Computed values

At the transition-state theory on HSE06-D3(BJ)//r2SCAN+rVV10 level, the reaction GeH3SiH3(g) → GeH2SiH3* + H* (dissociative adsorption) at two neighbouring rebonded atoms at a step's foot (bare Si and bare Si) on Si(001)-(2×1) with SB steps having rebonded edges and H passivation away from the reaction site (cell cross-section 4.73 nm² parallel to the surface) (remark: r2SCAN+rVV10 missed its lab check on barriers) shows a log10 of the rate in s⁻¹ per unoccupied site for gas-phase reactant at 1 Torr crossing the barrier at 600 °C of 4.4, a log10 of the rate in s⁻¹ per unoccupied site for gas-phase reactant at 1 Torr crossing the barrier at 800 °C of 3.9 and a log10 of the rate in s⁻¹ per unoccupied site for gas-phase reactant at 1 Torr crossing the barrier at 1000 °C of 3.5.

At the transition-state theory on rev-vdW-DF2//r2SCAN+rVV10 level, the etch step (*O)2SiF2 + Cl(g) → (*O)SiClF2 + *O• (Cl• breaking the Si-O back bond, from the Si side; once the site has reacted with 1 HF) on a-SiO₂ with 4.1 F/nm² (Si site, starting bonds (Å): F 1.56, F 1.57, O 1.60, O 1.60, cell 1.45 nm²) (remark: r2SCAN+rVV10 missed its lab check on barriers; one patch of a glass that a learned potential made; one site of one small amorphous model; semilocal DFT tends to lower or remove radicals' barriers; the surface is metastable, as it has a lower form; without the halogen atom's spin-orbit coupling) shows a base-10 logarithm of the forward rate per unoccupied site in s⁻¹, from the gas at 1 Torr, 25 °C of -10.6, a base-10 logarithm of the forward rate per unoccupied site in s⁻¹, from the gas at 1 Torr, 250 °C of -4.5 and a base-10 logarithm of the forward rate per unoccupied site in s⁻¹, from the gas at 1 Torr, 600 °C of -1.1.

At the transition-state theory on HSE06-D3(BJ)//r2SCAN+rVV10 level, the reaction C2H2(g) → C2H2* (addition to dangling bonds; one C atom bonds to each site) at two neighbouring top atoms (bare C and bare C) on otherwise H-covered 4H-SiC(000-1) (cell cross-section 0.98 nm² parallel to the surface) (remark: r2SCAN+rVV10 missed its lab check on barriers; a spin crossing wasn't calculated; its electronic state is in doubt) shows a log10 of the rate in s⁻¹ per unoccupied site for gas-phase reactant at 1 Torr crossing the barrier at 1100 °C of 4.0, a log10 of the rate in s⁻¹ per unoccupied site for gas-phase reactant at 1 Torr crossing the barrier at 1350 °C of 4.0 and a log10 of the rate in s⁻¹ per unoccupied site for gas-phase reactant at 1 Torr crossing the barrier at 1600 °C of 4.1.

At the transition-state theory on RPBE//r2SCAN+rVV10 level, the reaction SiHCl3(g) → SiHCl2* + Cl* (dissociative adsorption; the two halves go to the two atoms of one dimer) at whichever two nearby dimer atoms give the lowest path (bare Ge and bare Ge) on clean Si(001)-2×1, with its top layer of Ge (2.36 nm² cell) (remark: r2SCAN+rVV10 missed its lab check on barriers) shows a log10 of the rate in s⁻¹ per unoccupied site for gas-phase reactant at 1 Torr crossing the barrier at 400 °C of -4.6, a log10 of the rate in s⁻¹ per unoccupied site for gas-phase reactant at 1 Torr crossing the barrier at 600 °C of -3.3, a log10 of the rate in s⁻¹ per unoccupied site for gas-phase reactant at 1 Torr crossing the barrier at 800 °C of -2.4 and a log10 of the rate in s⁻¹ per unoccupied site for gas-phase reactant at 1 Torr crossing the barrier at 1000 °C of -1.8.

According to transition-state theory on RPBE//r2SCAN+rVV10, the reaction Si3H8(g) → SiH(SiH3)2* + H* (dissociative adsorption) at two bonded surface atoms (bare Ge and bare Ge) on otherwise H-terminated Ge(110) (cell cross-section 1.36 nm² parallel to the surface) (remark: r2SCAN+rVV10 missed its lab check on barriers) has a log10 of the rate in s⁻¹ per unoccupied site for gas-phase reactant at 1 Torr crossing the barrier at 300 °C of -9.2, a log10 of the rate in s⁻¹ per unoccupied site for gas-phase reactant at 1 Torr crossing the barrier at 400 °C of -7.8 and a log10 of the rate in s⁻¹ per unoccupied site for gas-phase reactant at 1 Torr crossing the barrier at 500 °C of -6.7.

At the transition-state theory on HSE06-D3(BJ)//r2SCAN+rVV10 with a ωB97M-V cluster correction level, the etch step (*N)2(*NH)SiH + H2O(g) → (*N)2SiH(OH)···*NH2 (H2O adding across the Si-N back bond (to *NH)) on β-Si₃N₄(0001) with NH₂ and NH coverages of 6.0 and 6.0 nm⁻² (computational cell spanning 1.50 nm² in the surface plane) (remark: r2SCAN+rVV10 missed its lab check on barriers) shows a log10 of the forward rate per vacant site (s⁻¹) from the gas at a reactant partial pressure of 1 Torr and 25 °C of -19.6, a log10 of the forward rate per vacant site (s⁻¹) from the gas at a reactant partial pressure of 1 Torr and 250 °C of -10.4, a log10 of the forward rate per vacant site (s⁻¹) from the gas at a reactant partial pressure of 1 Torr and 600 °C of -5.4, a log10 of the rate constant in s⁻¹ for passage from the adsorbed state through the TS at 25 °C of -15.5, a log10 of the rate constant in s⁻¹ for passage from the adsorbed state through the TS at 250 °C of -3.8 and a log10 of the rate constant in s⁻¹ for passage from the adsorbed state through the TS at 600 °C of 2.4.